r2SCAN ΔSCF on r2SCAN+rVV10 geometries predicts that a Si atom (bonded to 2 Cl, and to 2 Si of the surface) of intact adsorbed SiCl2 on clean (100) surface of silicon with p(2×2) ordering of buckled dimers (coverage 0.85 per nm²) (remark: its lab check passed, but had no case like this; at best metastable, as a reacted form is lower) has a Si 2p3/2 core ionization energy (relative to the vacuum level of the surface with no adsorbate, calibrated using one experimental peak) of 106.10 eV, a ΔBE(Si 2p3/2) vs. the substrate peak of 1.86 eV, a Si 2p3/2 XPS shift due to initial-state effects, measured from the substrate's own peak of 1.56 eV and a final-state relaxation term in BE(Si 2p3/2) − BE(substrate Si 2p3/2) of 0.30 eV.

LC-ωPBE-D3(BJ)/SMD//B3LYP-D4 predicts that the aqueous cleavage of the Si-F bond of Si(OSiH3)3-F (a cluster model of fluorinated SiO2) by water (3 further explicit waters, in pure water, associative path) (remark: this method missed its lab check) has a Gibbs energy of activation at 25 °C taken as the largest increase from the reactants or any preceding minimum of 64.5 kJ mol⁻¹ and a lg(k/s⁻¹) per bond from Eyring theory in pure H2O at 25 °C of 1.5.

HSE predicts that polar orthorhombic (Pca21) ZrO2 with Y on 12.5% of the cation sites, Ge on 6.25% of the cation sites and compensating vacancies on 3.12% of the O sites (stress-free, one quasi-random Zr26Y4Ge2O62 cell, single domain, axis 1 the long one and 3 along the polarization as counted from fluorite) (remark: not checked against measurements; the polar phase is strongly distorted; functionals disagree widely) has a stress-form piezoelectric constant (e33) of -0.52 C m⁻².

rev-vdW-DF2//r2SCAN+rVV10 gives the reaction [C2F3O2]* + MoO2Cl2 → Cl* + [C2F3O2]MoO2Cl* at a full inhibitor layer of CF3COOH (bound by CF3COOH + OH* → C2O2F3* + H2O; 3.6 per nm²), less one molecule per cell, on a-Al₂O₃ with an OH site density of 7.2 sites/nm² (1.11 nm² cell) (remark: not checked against measurements; one patch of a glass that a learned potential made; the slab has a lower form) a ΔE‡ relative to the separated reactants of 0.67 eV and an activation barrier from the adsorbed state of 1.58 eV.

DD-PBE0 on HSE06 geometries predicts that Al at a substitutional site (Al_C) in diamond (C) (charge +1, spin 1, about C3v symmetry) (remark: such values missed their lab check; probably depends on the cell's size; not corrected for spin contamination) has a ZFS parameter D (spin-spin only) of 1096 MHz and an unsigned ZFS E value (electron spin dipolar term only) of 0.00 MHz.

HSE06 ΔSCF predicts that an N atom (bonded to 3 Si at 1.68 to 1.87 Å; 0.0 Å from the defect's centre; 0.7 Å into the Si from the interface) at an N dangling bond (backed by two Si) (charge +1; 0.7 Å into the Si from the interface) in a stack of (001)Si/Si₃N₄ structure (remark: atoms' shifts narrowly missed their lab check; one small model of the interface; includes this model's interface dipole) has a N 1s BE shift (reference: mean peak position inside the amorphous Si₃N₄, defect absent) of 0.52 eV.

r²SCAN predicts that an extra Cl atom in amorphous Ti37Al27C36 (in one cell, at the highest saddle of the easiest endless path, with nearby atoms Al 2.13, Al 2.28, Ti 2.35 Å away) (remark: a learned potential made the glass; no mode is imaginary here, as the unstable one also moves the host) has a wavenumber of the lowest of three localised chlorine modes in a rigid host of 115 cm-1, a partial-Hessian vibrational frequency (only the Cl atom displaced, middle of three modes) of 256 cm-1 and a highest of the three local vibrational mode (LVM) frequencies of Cl in the frozen host of 390 cm-1.

ωB97M-V//ωB97X-D3(BJ) predicts that electron-impact cracking of AlH(NH₃) gas to AlH⁺ + NH₃ + 2e⁻ (remark: not checked against measurements) has a thermochemical reaction threshold ΔE(0 K) of 8.69 eV.